Crystal & Symmetry & Case & Method & Lowest optical phonon frequency at Γ (imaginary shown as negative) [1/cm] \\
\hline
wurtzite ZnTe & P63mc & -3% uniaxial strain along [0001] & PBE & 38.02 \\
Mg2SSe & P-4m2 & - & PBEsol & 96.65 \\
Cu2InScO4 & P-3m1 & on the lattice of Cu2InAlO4 & SevenNet-l3i5 (machine-learned potential) & 29.60 \\
Al1 As1 In2 P2 & No. 119 & - & PBE & 55.26 \\
Al1 Ga5 N5 P1 & No. 8 & - & SevenNet-l3i5 (machine-learned potential) & 89.24 \\
ordered Ba$_{0.5}$Sr$_{0.5}$O & No. 166 & - & PBEsol & 82.75 \\
PdTe2 & P-3m1 & at 6 GPa & r2SCAN & 84.02 \\
Hf1 N2 V1 & No. 187 & ε$_{biax}$ = +2.4% in the (0001) plane, all other strains zero & PBEsol & 135.1 \\
Al3PAs2 & Imm2 & - & PBEsol & 91.90 \\
ZrSn2Si3O12 & P1 & - & SevenNet-l3i5+D3(BJ) (machine-learned potential) & 42.09 \\
Pb2NbSnO6 & P4/mmm & - & SevenNet-l3i5 (machine-learned potential) & -67.03 \\
Pb3 Se2 Te1 & No. 164 & under biaxial strain of -1.5% in the (0001) plane & PW91 & 33.97 \\